At the r²SCAN level, heavily vanadium-doped silicon (Fd-3m, 3.12% of sites substituted, 1.5×10²¹ cm⁻³) (periodic dopants in charge state q = 0, undoped lattice parameters from r2SCAN, w/o SOC) (remark: not checked against measurements; its carriers are neither clearly free nor bound; the valence band edge is ill-defined) shows a mean energy of the minority-spin V d level in the valence band (above the valence band edge) of -0.31 eV, a bottom of the minority-spin V d level in the valence band (above the valence band edge) of -0.73 eV, a top of the minority-spin V d level in the valence band (above the valence band edge) of 0.01 eV, a filling of the minority-spin V d level in the valence band of 67 % and a share on V of the minority-spin V d level in the valence band of 29 %.